With PBEsol, we obtain for SrAlBi2 (P4/mmm) a Debye temperature from elastic wave velocities of 179.7 K.
Calculations on ScNbCN (P-6m2) (superlattice, 2/2 stacking) with PET-OMat-S (machine-learned potential) yield a Debye temperature from elastic wave velocities of 724.9 K.
Calculations on ScCoBC (Pmm2) (superlattice, 1/1 stacking) with PBEsol yield a Debye temperature from elastic wave velocities of 568.1 K.
With PET-OMat-S (machine-learned potential), we obtain for FeCoNiPt (Pmm2) (1 + 1 superlattice) a Debye temperature from elastic wave velocities of 393.2 K.